When an In atom (bonded to 5 O at 1.99 to 2.40 Å) in amorphous 4:1:1 indium-gallium-zinc oxide (sample 2, generated by quenching, no defect introduced) is calculated with HSE06 on r2SCAN geometries (remark: such values missed their lab check, which had only other elements; a learned potential made the glass), the nuclear quadrupole interaction constant C_Q(¹¹⁵In) is 390 MHz.
We ran r²SCAN on an In atom (bonded to 6 O; 3.00 Å from the defect) at interstitial H (charge +1; as a hydroxyl; nearest metals Ga at 2.4 Å, Zn at 2.5 Å, Ga at 2.9 Å, In at 3.0 Å and In at 3.0 Å) in amorphous 1:3:2 indium-gallium-zinc oxide (remark: such values missed their lab check, which had only other elements; a learned potential made the glass) and found that its nuclear quadrupole interaction constant C_Q(¹¹⁵In) is 310 MHz and its η (EFG) is 0.64.
We ran r²SCAN on an In atom (bonded to 5 O; 3.29 Å from the defect) at an O vacancy (charge +2; the missing O was bonded to 2 Ga and 3 Zn; nearest metals Zn at 2.1 Å, Ga at 2.2 Å, Zn at 2.4 Å, Zn at 2.4 Å and Ga at 2.8 Å) in low-density amorphous structure of InGaZnO4 at 5.53 grams per cubic centimetre (remark: such values missed their lab check, which had only other elements; a learned potential made the glass; includes a lasting rearrangement of the glass) and found that its nuclear quadrupole interaction constant C_Q(¹¹⁵In) is 185 MHz and its η (EFG) is 0.86.
When an In atom (bonded to 4 O and 1 H; to 5 O without the defect; 1.92 Å from the defect) at an O vacancy holding one H (charge -1; as H on metal; the missing O was bonded to 3 In and 1 Zn; nearest metals Zn at 1.8 Å, In at 2.2 Å, In at 2.7 Å, In at 2.8 Å and In at 3.4 Å) in amorphous 2:1:1 indium-gallium-zinc oxide is calculated with LAK on r2SCAN geometries (remark: such values missed their lab check, which had only other elements; a learned potential made the glass; it may ionize in a larger cell; metals trap two of the electrons, and in HSE06 such forms are almost never as stable as charge +1), the nuclear quadrupole interaction constant C_Q(¹¹⁵In) is -173 MHz.
We ran r²SCAN on an In atom (bonded to 6 O; 3.47 Å from the defect) at interstitial H (charge +1; as a hydroxyl; nearest metals Ga at 2.3 Å, Ga at 2.5 Å, Ga at 2.6 Å, In at 2.7 Å and In at 3.5 Å) in amorphous 2:2:1 indium-gallium-zinc oxide (remark: such values missed their lab check, which had only other elements; a learned potential made the glass; includes a lasting rearrangement of the glass) and found that its nuclear quadrupole interaction constant C_Q(¹¹⁵In) is -201 MHz and its η (EFG) is 0.53.
When an In atom (with a share of the trapped electrons; neighbours O at 2.07, 2.20 and 2.41 Å; H at 2.19 Å; nearest metal Zn at 2.61 Å; 2.18 Å from the defect) at an O vacancy holding one H (charge -1; as H on metal; the missing O was bonded to 1 In, 1 Ga and 1 Zn; nearest metals Ga at 1.6 Å, In at 2.2 Å, Zn at 2.9 Å, In at 3.3 Å and In at 3.5 Å) in amorphous 5:1:6 indium-gallium-zinc oxide is calculated with r²SCAN (remark: such values missed their lab check, which had only other elements; a learned potential made the glass; it may ionize in a larger cell; metals trap two of the electrons, and in HSE06 such forms are almost never as stable as charge +1), the nuclear quadrupole interaction constant C_Q(¹¹⁵In) is -287 MHz and the η (EFG) is 0.47.
We ran HSE06 on r2SCAN geometries on an In atom (bonded to 6 O; 2.26 Å from the defect) at an O vacancy holding one H (charge +1; as H on metal; the missing O was bonded to 3 In and 1 Zn; nearest metals Zn at 2.2 Å, In at 2.2 Å, In at 2.3 Å, In at 2.3 Å and Zn at 3.4 Å) in indium zinc oxide (amorphous, 2 In per 1 Zn) (remark: such values missed their lab check, which had only other elements; a learned potential made the glass) and found that its nuclear quadrupole interaction constant C_Q(¹¹⁵In) is 273 MHz.
We ran LAK on r2SCAN geometries on an In atom (with a share of the trapped electrons; neighbours O at 2.11, 2.11, 2.17 and 2.22 Å; nearest metal In at 3.11 Å; 1.99 Å from the defect) at an O vacancy (charge 0; the missing O was bonded to 4 In; nearest metals In at 2.0 Å, In at 2.0 Å, In at 2.4 Å, In at 2.7 Å and In at 4.0 Å) in non-crystalline In2O3 (remark: such values missed their lab check, which had only other elements; a learned potential made the glass; it may ionize in a larger cell; the sign means little, as η is near 1) and found that its nuclear quadrupole interaction constant C_Q(¹¹⁵In) is 81 MHz and its η (EFG) is 0.96.
When an In atom (bonded to 6 O; 3.74 Å from the defect) at an O vacancy holding one H (charge -1; as H on metal; the missing O was bonded to 1 In and 3 Zn; nearest metals In at 1.4 Å, Zn at 1.8 Å, Zn at 2.1 Å, Zn at 2.7 Å and Zn at 3.3 Å) in indium zinc oxide (amorphous, 1 In per 3 Zn) is calculated with LAK on r2SCAN geometries (remark: such values missed their lab check, which had only other elements; a learned potential made the glass; it may ionize in a larger cell; metals trap two of the electrons, and in HSE06 such forms are almost never as stable as charge +1), the nuclear quadrupole interaction constant C_Q(¹¹⁵In) is 69 MHz.
When an In atom (bonded to 6 O; 3.76 Å from the defect) at an O vacancy (charge +2; the missing O was bonded to 3 In; nearest metals In at 2.5 Å, In at 2.5 Å, In at 2.5 Å, In at 3.3 Å and Zn at 3.4 Å) in amorphous 2:1:2 indium-gallium-zinc oxide is calculated with HSE06 on r2SCAN geometries (remark: such values missed their lab check, which had only other elements; a learned potential made the glass; includes a lasting rearrangement of the glass), the nuclear quadrupole interaction constant C_Q(¹¹⁵In) is -237 MHz.
When an In atom (bonded to 6 O at 2.09 to 2.45 Å) in amorphous 4:2:3 indium-gallium-zinc oxide (sample 2, generated by quenching, no defect introduced) is calculated with LAK on r2SCAN geometries (remark: such values missed their lab check, which had only other elements; a learned potential made the glass), the nuclear quadrupole interaction constant C_Q(¹¹⁵In) is 203 MHz.
We ran HSE06 on r2SCAN geometries on an In atom (bonded to 6 O at 2.11 to 2.33 Å) in amorphous 3:1:1 indium-gallium-zinc oxide (sample 4, generated by quenching, no defect introduced) (remark: such values missed their lab check, which had only other elements; a learned potential made the glass) and found that its nuclear quadrupole interaction constant C_Q(¹¹⁵In) is -193 MHz.
When an In atom (bonded to 5 O; 3.56 Å from the defect) at interstitial H (charge -1; as H on metal; nearest metals Zn at 1.6 Å, Zn at 1.7 Å, Zn at 2.7 Å, Zn at 2.7 Å and Zn at 2.8 Å) in indium zinc oxide (amorphous, 1 In per 5 Zn) is calculated with HSE06 on r2SCAN geometries (remark: such values missed their lab check, which had only other elements; a learned potential made the glass; usually not the lowest form at this charge), the nuclear quadrupole interaction constant C_Q(¹¹⁵In) is 134 MHz.
When an In atom (bonded to 6 O at 2.07 to 2.34 Å) in indium zinc oxide (amorphous, 5 In per 1 Zn) (sample 2, generated by quenching, no defect introduced) is calculated with r2SCAN with semicore states (remark: such values missed their lab check, which had only other elements; a learned potential made the glass), the nuclear quadrupole interaction constant C_Q(¹¹⁵In) is 256 MHz.
When an In atom (bonded to 5 O; 3.78 Å from the defect) at an O vacancy holding two H (charge 0; as two H on metals; the missing O was bonded to 2 In and 1 Ga; nearest metals In at 1.8 Å, Ga at 2.1 Å, In at 2.4 Å, Ga at 3.1 Å and Zn at 3.4 Å) in amorphous 3:1:2 indium-gallium-zinc oxide is calculated with LAK on r2SCAN geometries (remark: such values missed their lab check, which had only other elements; a learned potential made the glass; includes a lasting rearrangement of the glass), the nuclear quadrupole interaction constant C_Q(¹¹⁵In) is -378 MHz.
We ran LAK on r2SCAN geometries on an In atom (bonded to 5 O; to 6 O without the defect; 2.60 Å from the defect) at an O vacancy (charge +2; the missing O was bonded to 3 In and 1 Zn; nearest metals In at 2.1 Å, Zn at 2.5 Å, In at 2.6 Å, In at 2.6 Å and In at 3.5 Å) in indium zinc oxide (amorphous, 1 In per 1 Zn) (remark: such values missed their lab check, which had only other elements; a learned potential made the glass; includes a lasting rearrangement of the glass) and found that its nuclear quadrupole interaction constant C_Q(¹¹⁵In) is -205 MHz.
When an In atom (bonded to 6 O at 2.08 to 2.31 Å) in indium gallium oxide (amorphous, 2 In per 1 Ga) (sample 1, generated by quenching, no defect introduced) is calculated with LAK on r2SCAN geometries (remark: such values missed their lab check, which had only other elements; a learned potential made the glass), the nuclear quadrupole interaction constant C_Q(¹¹⁵In) is -127 MHz.
We ran HSE06 on r2SCAN geometries on an In atom (bonded to 6 O; 2.57 Å from the defect) at an O vacancy holding two H (charge +2; as one H on metal and a hydroxyl; the missing O was bonded to 2 In and 1 Zn; nearest metals In at 2.0 Å, In at 2.1 Å, Zn at 2.3 Å, In at 3.2 Å and Zn at 3.3 Å) in amorphous 5:1:3 indium-gallium-zinc oxide (remark: such values missed their lab check, which had only other elements; a learned potential made the glass) and found that its nuclear quadrupole interaction constant C_Q(¹¹⁵In) is -143 MHz.
We ran r²SCAN on an In atom (with a share of the trapped electrons; neighbours O at 2.10, 2.20, 2.30 and 2.42 Å; nearest metal Zn at 2.58 Å; 3.84 Å from the defect) at interstitial H (charge -1; as a hydroxyl; nearest metals Zn at 2.4 Å, Zn at 2.5 Å, Ga at 2.5 Å, Ga at 2.8 Å and In at 3.2 Å) in amorphous 1:1:4 indium-gallium-zinc oxide (remark: such values missed their lab check, which had only other elements; a learned potential made the glass; it may ionize in a larger cell; metals trap two of the electrons, and in HSE06 such forms are almost never as stable as charge +1; includes a lasting rearrangement of the glass) and found that its nuclear quadrupole interaction constant C_Q(¹¹⁵In) is -279 MHz and its η (EFG) is 0.30.
When an In atom (bonded to 5 O at 2.06 to 2.19 Å) in indium gallium oxide (amorphous, 1 In per 1 Ga) (sample 4, generated by quenching, no defect introduced) is calculated with LAK on r2SCAN geometries (remark: such values missed their lab check, which had only other elements; a learned potential made the glass), the nuclear quadrupole interaction constant C_Q(¹¹⁵In) is 258 MHz.
When an In atom (with a share of the trapped electrons; neighbours O at 2.13, 2.23, 2.26 and 2.34 Å; nearest metal In at 2.85 Å; 2.78 Å from the defect) at interstitial H (charge -1; as a hydroxyl; nearest metals Zn at 2.6 Å, Ga at 2.6 Å, In at 2.8 Å, Ga at 2.9 Å and Zn at 3.3 Å) in amorphous 3:2:1 indium-gallium-zinc oxide is calculated with r²SCAN (remark: such values missed their lab check, which had only other elements; a learned potential made the glass; metals trap two of the electrons, and in HSE06 such forms are almost never as stable as charge +1; includes a lasting rearrangement of the glass), the nuclear quadrupole interaction constant C_Q(¹¹⁵In) is -266 MHz and the η (EFG) is 0.08.
We ran HSE06 on r2SCAN geometries on an In atom (bonded to 5 O; to 6 O without the defect; 3.92 Å from the defect) at interstitial H (charge -1; as a hydroxyl; nearest metals In at 2.6 Å, In at 2.6 Å, In at 2.7 Å, Ga at 2.8 Å and Ga at 2.9 Å) in indium gallium oxide (amorphous, 3 In per 1 Ga) (remark: such values missed their lab check, which had only other elements; a learned potential made the glass; it may ionize in a larger cell; metals trap two of the electrons, and in HSE06 such forms are almost never as stable as charge +1; the sign means little, as η is near 1) and found that its nuclear quadrupole interaction constant C_Q(¹¹⁵In) is -270 MHz.
When an In atom (bonded to 5 O at 2.08 to 2.27 Å) in amorphous In-Ga-Zn oxide (In:Ga:Zn = 1:1:2) (defect-free, quenched sample 4) is calculated with r²SCAN (remark: such values missed their lab check, which had only other elements; a learned potential made the glass), the nuclear quadrupole interaction constant C_Q(¹¹⁵In) is -117 MHz and the η (EFG) is 0.15.